Calculated properties

Within MACE-MPA-0 (machine-learned potential), YScTaNbO8 (P2) (+2% uniaxial strain along [100]) is found to have an elastic strain energy of 2.397 meV/atom and an applied uniaxial stress (σ > 0 for tension) of 3.148 GPa.

Mg₆Te₅Se (C2/m, No. 12) (under +3.6% shear between [001] and [010]) was studied in SevenNet-l3i5 (machine-learned potential), where its elastic strain energy equals 2.801 meV/atom and its shear component of the stress tensor equals 0.970 GPa.